Computed values

| crystal | system | method | remark | transition level above valence band of Si0.25Ge0.75 (-2/-3) [eV] |
|---|---|---|---|---|
| V_Si near the interface of SiO₂ on strain-relaxed Si₀.₂₅Ge₀.₇₅(001) | 2.4 Å deep in Si₀.₂₅Ge₀.₇₅ from interface 1, site coordinated by 2 Ge and 2 Si | HISS | one site in one model; one charge is only metastable; the defect moves or rebonds away from this site; includes a wider rearrangement of the stack; its rebonding leaves an atom further out short of a bond; not converged with the cell's size; the same calculation in HSE06 missed its lab check | 1.22 |